Calculated properties

Q: What does PBEsol+SOC give for the Ni2HoGe2 (100) surface in No. 139 (4.0 Å thick) (remark: not the ground state)?
A: The density of states within about 0.2 eV of the Fermi level is 1.316 states/eV per atom, the largest spin moment on one atom is 3.352 μB and the largest orbital moment on one atom, in size is 3.655 μB.

Q: What does DFT-HSE06 give for the (001) surface of Ti4VN4 in I4/m (6.3 Å film)?
A: The density of states within about 0.2 eV of the Fermi level is 0.263 states/eV per atom, the spin polarisation near the Fermi level is 13.85 % and the largest spin moment on one atom is 1.781 μB.

Q: What does DFT-r2SCAN give for the AuPtCa2 (010) surface in No. 11 (8.8 Å thick) (remark: doubtful)?
A: The density of states within about 0.2 eV of the Fermi level is 0.408 states/eV per atom.

Q: What does DFT-PBEsol give for Mo3W2Ta3 in No. 71?
A: The density of states within about 0.2 eV of the Fermi level is 0.450 states/eV per atom.

Q: What does DFT-PBEsol give for the GaPu3 (311) surface in No. 221 (5.4 Å thick) (remark: not the ground state)?
A: The density of states within about 0.2 eV of the Fermi level is 4.180 states/eV per atom, the spin polarisation near the Fermi level is 80.05 % and the largest spin moment on one atom is 5.268 μB.

Q: What does r2SCAN+SOC give for the Nb6CP2 (110) surface in No. 12 (12.7 Å thick)?
A: The density of states within about 0.2 eV of the Fermi level is 0.599 states/eV per atom.

Q: What does DFT-PBEsol give for PtAu4Ag4 in I4/mmm?
A: The density of states within about 0.2 eV of the Fermi level is 0.276 states/eV per atom.

Q: What does DFT-PBEsol give for CaCuO2 in Cmmm?
A: The density of states within about 0.2 eV of the Fermi level is 0.218 states/eV per atom.

Task: estimate the DFT-PBEsol result for the Nb4TaSe2S2 (001) surface in No. 12 (13.9 Å thick).
Answer: density of states within about 0.2 eV of the Fermi level 0.519 states/eV per atom

Task: estimate the GAM result for the Zn2CuIrBa4 (11-20) surface in No. 187 (8.9 Å thick).
Answer: density of states within about 0.2 eV of the Fermi level 0.865 states/eV per atom

Q: What does DFT (LDA) give for a free-standing 2D crystal of BiPd5Se2 in No. 139 (3L)?
A: The density of states within about 0.2 eV of the Fermi level is 0.591 states/eV per atom.

Q: What does DFT-r2SCAN give for the CdLi2Ge (110) surface in No. 225 (6.7 Å thick)?
A: The density of states within about 0.2 eV of the Fermi level is 0.388 states/eV per atom.

Q: What does DFT-r2SCAN give for the ordered Zr0.4Ti0.6N (010) surface in No. 71 (8.8 Å thick)?
A: The density of states within about 0.2 eV of the Fermi level is 0.495 states/eV per atom.

Q: What does DFT-PBEsol give for the Ga2Zn2Au7 (010) surface in No. 44 (18.5 Å thick)?
A: The density of states within about 0.2 eV of the Fermi level is 0.281 states/eV per atom.

Q: What does DFT-HSE06 give for the (110) surface of Y8C4Bi in C2/m (3.5 Å film)?
A: The density of states within about 0.2 eV of the Fermi level is 0.513 states/eV per atom.

Task: estimate the DFT-HSE06 result for Ag2Sr2Ge in No. 15.
Answer: density of states within about 0.2 eV of the Fermi level 0.128 states/eV per atom

Q: What does DFT-PBEsol give for the CuAg3 (001) surface in No. 129 (15.3 Å thick)?
A: The density of states within about 0.2 eV of the Fermi level is 0.286 states/eV per atom.

Task: estimate the DFT-r2SCAN result for the PtNi (001) surface in No. 141 (3.8 Å thick).
Answer: density of states within about 0.2 eV of the Fermi level 1.209 states/eV per atom, spin polarisation near the Fermi level -74.17 %, largest spin moment on one atom 1.018 μB and orbital moment of the most magnetic element 0.035 μB

Q: What does r2SCAN+rVV10 give for the (001) surface of Pd2AsSe in P21/c (14.2 Å film)?
A: The density of states within about 0.2 eV of the Fermi level is 0.473 states/eV per atom.

Q: What does DFT-HSE06 give for the CuCoTi6 (100) surface in No. 139 (8.4 Å thick)?
A: The density of states within about 0.2 eV of the Fermi level is 0.724 states/eV per atom.

Task: estimate the DFT-PBEsol result for MgHfAs2 in R-3m.
Answer: density of states within about 0.2 eV of the Fermi level 0.196 states/eV per atom and mean Fermi velocity 6.277 10⁵ m/s

Q: What does DFT-HSE06 give for the Ga2InRhSc4 (11-20) surface in No. 166 (11.8 Å thick)?
A: The density of states within about 0.2 eV of the Fermi level is 0.379 states/eV per atom.

Q: What does N12 give for the InRh2Hf2 (100) surface in No. 127 (11.3 Å thick) (remark: doubtful)?
A: The density of states within about 0.2 eV of the Fermi level is 0.542 states/eV per atom.

Q: What does optB88-vdW give for the sodium nickel dioxide (010) surface in No. 59 (6.8 Å thick)?
A: The density of states within about 0.2 eV of the Fermi level is 0.471 states/eV per atom, the spin polarisation near the Fermi level is 76.59 % and the largest spin moment on one atom is 0.505 μB.

Task: estimate the DFT-PBEsol result for the (100) surface of WPd3 in Pmmn (4.5 Å film).
Answer: density of states within about 0.2 eV of the Fermi level 0.777 states/eV per atom

Task: estimate the DFT-PBEsol result for the InRh2Ba (11-20) surface in No. 166 (11.5 Å thick).
Answer: density of states within about 0.2 eV of the Fermi level 0.664 states/eV per atom

Task: estimate the DFT-PBEsol result for the (100) surface of Ti4NbGa3 in I4/mmm (4.4 Å film).
Answer: density of states within about 0.2 eV of the Fermi level 1.163 states/eV per atom

Q: What does DFT-r2SCAN give for Ru3B in No. 63?
A: The density of states within about 0.2 eV of the Fermi level is 0.763 states/eV per atom.

Q: What does DFT-PBEsol give for Zr5RuFe4 in P4/mmm?
A: The density of states within about 0.2 eV of the Fermi level is 0.529 states/eV per atom, the spin polarisation near the Fermi level is 6.57 % and the largest spin moment on one atom is 0.319 μB.

Q: What does DFT-PBEsol give for a (101) slab of Ag2AuMg3 (approx. thickness: 9 Å, orientation: {310} (parent cubic basis), substitution: Cu for outermost Ag)?
A: The density of states within about 0.2 eV of the Fermi level is 0.364 states/eV per atom.

Task: estimate the DFT-r2SCAN result for marcasite-type platinum dibismuthide (remark: doubtful).
Answer: density of states within about 0.2 eV of the Fermi level 0.357 states/eV per atom

Task: estimate the r2SCAN+SOC result for the molybdenum hemicarbide (10-10) surface in No. 162 (9.0 Å thick).
Answer: density of states within about 0.2 eV of the Fermi level 0.778 states/eV per atom